{"compound": "tetragonal hafnium germanate", "space_group": "I41/a", "system": "(001) slab, film thickness 5.3 Å", "method": "SevenNet-l3i5+D3(BJ) (machine-learned potential)", "surface formation energy [J/m2]": 1.21}
{"compound": "monoclinic GaInAl10N12", "space_group": "C2/m", "method": "DFT-PBEsol", "remark": "doubtful", "conduction-band effective mass [m_0]": 0.40}
{"compound": "nickel monoaluminide", "system": "thin film exposing the (110) face, thickness ~8 Å, Mn replacing the outermost Al atoms", "method": "DFT-PBEsol", "density of states within about 0.2 eV of the Fermi energy [states/eV per atom]": 0.628, "spin polarisation in the vicinity of the Fermi level [%]": -15.84, "largest atomic spin magnetic moment [μB]": 3.619}
{"compound": "B2 MoW", "system": "(110) slab, film thickness 4.4 Å", "method": "DFT (r2SCAN)", "work function φ [eV]": 4.57}